Calculated properties

* Zr8AlGa (P4/m): DFT-HSE06 formation energy per atom -0.18 eV/atom
* AgHg2AlSe2S2 (Cm): DFT-HSE06 formation energy per atom -0.50 eV/atom
* In8Bi3P5 (I-4m2): DFT (LDA) (remark: doubtful: it includes the strain energy of another functional's geometry) formation energy per atom -0.05 eV/atom
* ZnTlAlS3Te (P1): rVV10 (remark: doubtful: it includes the strain energy of another functional's geometry) formation energy per atom -0.63 eV/atom
* AuPd2Sn (I-4m2): DFT-PBEsol formation energy per atom -0.37 eV/atom
* TlSe-type InGaTe2: DFT-r2SCAN formation energy per atom -0.36 eV/atom
* KNa2SbSeS3 (Cm): r2SCAN+SOC formation energy per atom -1.00 eV/atom
* La4SnGe3 (Cm): BEEF-vdW (remark: doubtful: it includes the strain energy of another functional's geometry) formation energy per atom -0.79 eV/atom
* LuAlSi2O7 (C2): MACE-MPA-0 (machine-learned potential) formation energy per atom -3.22 eV/atom
* In2Al4P3Sb3 (P3m1): DFT-PBEsol formation energy per atom -0.20 eV/atom
* AgAlSeTe (Cc): DFT (LDA) formation energy per atom -0.43 eV/atom
* La2PtSe (R-3m): DFT-HSE06 formation energy per atom -1.69 eV/atom
* ScIn2AuO6 (P-1): SOGGA11 (remark: doubtful: it includes the strain energy of another functional's geometry) formation energy per atom -1.25 eV/atom
* Ca4Au4Bi3As (Imm2): DFT-PBEsol formation energy per atom -0.70 eV/atom
* Pb4SnTe5 (Immm): DFT-HSE06 formation energy per atom -0.43 eV/atom
* AlB4As5 (R3m): DFT-PBEsol formation energy per atom 0.03 eV/atom
* Hg2Mg3S2Te3 (Imm2): DFT-PBEsol formation energy per atom -0.70 eV/atom
* Ag2HgSiS2Se2 (Fmm2): DFT (LDA) formation energy per atom -0.31 eV/atom
* LaSeF (R-3m): DFT-r2SCAN formation energy per atom -3.27 eV/atom
* BaSrFe2O6 (Fm-3m): DFT (LDA) formation energy per atom -2.34 eV/atom
* TaVSi2As2 (P4mm): DFT-HSE06 formation energy per atom -0.57 eV/atom
* ZrNb2Si2C5 (P3m1): DFT-PBEsol formation energy per atom 0.03 eV/atom
* Na3TaSe4 (I-42m): vdW-DF-cx formation energy per atom -0.95 eV/atom
* Hf2Zr3TaCu2 (I4mm): BEEF-vdW formation energy per atom -0.02 eV/atom
* Ba2SrLa3N3O3 (Cm): DFT-r2SCAN formation energy per atom -2.14 eV/atom
* GaAl4P2N3 (C2): RPA@r2SCAN formation energy per atom -0.96 eV/atom
* Ca3PBr3 (Pm-3m): DFT-PBEsol formation energy per atom -1.88 eV/atom
* RuIr3 (Cmmm): DFT-HSE06 formation energy per atom -0.02 eV/atom
* CuAuHgSiSe4 (I-4): DFT (LDA) formation energy per atom -0.20 eV/atom
* BaSrLa2Au8 (Immm): WC (remark: doubtful: it includes the strain energy of another functional's geometry) formation energy per atom -0.67 eV/atom
* Au2AgAl (Immm): r2SCAN+rVV10 (remark: doubtful: it includes the strain energy of another functional's geometry) formation energy per atom -0.19 eV/atom
* TaHfInC (P-6m2): DFT-HSE06 formation energy per atom -0.68 eV/atom